Computed values

transition-state theory on rev-vdW-DF2//r2SCAN+rVV10 predicts that the reaction Si2H6(g) → SiH3* + SiH3* (dissociative adsorption; SiH3 goes to the Si adatom and SiH3 to the Si rest atom) at an adatom and the nearest rest atom (bare Si and bare Si) on clean Si(111)-2x2, adatom model (lateral cell area of 1.54 nm²) (remark: r2SCAN+rVV10 missed its lab check on barriers) has a log10 of the gas-surface reaction rate in s⁻¹ per free site at a reactant gas pressure of 1 Torr and 400 °C of 0.7, a log10 of the gas-surface reaction rate in s⁻¹ per free site at a reactant gas pressure of 1 Torr and 600 °C of 1.1, a log10 of the gas-surface reaction rate in s⁻¹ per free site at a reactant gas pressure of 1 Torr and 800 °C of 1.4, a log10 of the gas-surface reaction rate in s⁻¹ per free site at a reactant gas pressure of 1 Torr and 1000 °C of 1.6, a log10 of the rate constant in s⁻¹ from the adsorbed state at 400 °C of 7.6 and a log10 of the rate constant in s⁻¹ from the adsorbed state at 600 °C of 8.5.

transition-state theory on rev-vdW-DF2//r2SCAN+rVV10 gives the reaction O-SiH3* + H2O → O-SiH2(OH)* + H2 (co-reactant's ligand exchange; following O-H* + SiH3(NiPr2) → O-SiH3* + HNiPr2; the grafted Si is bonded to one O of the surface) on α-cristobalite SiO$_2$(101) with single silanols (one OH per surface Si) at 4.9 per nm² (lateral cell area of 1.63 nm²) (remark: r2SCAN+rVV10 missed its lab check on barriers) a log10 of the gas-surface reaction rate in s⁻¹ per free site at a reactant gas pressure of 1 Torr and 100 °C of -7.1, a log10 of the gas-surface reaction rate in s⁻¹ per free site at a reactant gas pressure of 1 Torr and 200 °C of -5.7, a log10 of the gas-surface reaction rate in s⁻¹ per free site at a reactant gas pressure of 1 Torr and 300 °C of -4.8, a log10 of the gas-surface reaction rate in s⁻¹ per free site at a reactant gas pressure of 1 Torr and 400 °C of -4.1, a log10 of the rate constant in s⁻¹ from the adsorbed state at 100 °C of -4.1 and a log10 of the rate constant in s⁻¹ from the adsorbed state at 200 °C of -1.1.